ordered In₀.₂₅Al₀.₇₅As (P4̄3m), magnesium incorporated on the indium sublattice, ordered alloy, chemical potentials referenced to the elemental phases by r2SCAN with HSE06 band edges (remark: not checked against measurements) → formation energy with Fermi level in mid gap -0.33 eV, most stable charge with Fermi level in mid gap -1 e